Calculated properties

r2SCAN gives ZrMnGe (Pnma) a magnetic moment of 0.0 μB per atom.
r2SCAN gives Y3Pd8Sb4 (Fm-3m) a magnetic moment of 0.0 μB per atom.
r²SCAN+rVV10 gives CsAsO2 (#46) a magnetic moment of 0.0 μB per atom.
r2SCAN predicts that Sc2OsIr (#225) has a magnetic moment of 0.0 μB per atom.
r²SCAN+rVV10 predicts that CuBC4N4 (P-43m) has a magnetic moment of 0.0 μB per atom.
r2SCAN predicts that TiP2S7 (#43) has a magnetic moment of 0.0 μB per atom.
r²SCAN+rVV10 gives Pd2TeI2 (#141) a magnetic moment of 0.0 μB per atom.
r2SCAN gives CaNiAs (#109) a magnetic moment of 0.0 μB per atom.
r2SCAN gives TlHg2RhF6 (#2) a magnetic moment of 0.0 μB per atom.
r2SCAN predicts that TiPN3 (#9) has a magnetic moment of 0.0 μB per atom.
PBEsol predicts that Cs2Na3(CN2)2(N3) (#42) has a magnetic moment of 0.0 μB per atom.
r²SCAN+rVV10 predicts that KCaP (#194) has a magnetic moment of 0.0 μB per atom.
r2SCAN gives AgSb2Se3I (#11) a magnetic moment of 0.0 μB per atom.
r2SCAN predicts that SnF3 (#225) has a magnetic moment of 0.0 μB per atom.
r2SCAN gives PtTl (#194) a magnetic moment of 0.0 μB per atom.
r2SCAN predicts that wurtz-stannite Li2CdGeO4 has a magnetic moment of 0.0 μB per atom.
r2SCAN gives ZrNb5 (P4/mmm) a magnetic moment of 0.0 μB per atom.
r2SCAN gives H3SI (#160) a magnetic moment of 0.0 μB per atom.
r2SCAN predicts that Rh3Pd3Pt4H2 (P-4m2) (remark: the magnetic order is undecided) has a magnetic moment of 0.1 μB per atom.
r2SCAN predicts that Ag5Pb2O6 (#162) has a magnetic moment of 0.0 μB per atom.
r2SCAN predicts that Ag2MgGeSe4 (#121) has a magnetic moment of 0.0 μB per atom.
PBEsol gives ScNb2B4C (#166) a magnetic moment of 0.0 μB per atom.
r2SCAN predicts that SrCdNbN3 (#9) has a magnetic moment of 0.0 μB per atom.
r²SCAN+rVV10 gives VSbO4 (#141) a magnetic moment of 0.0 μB per atom.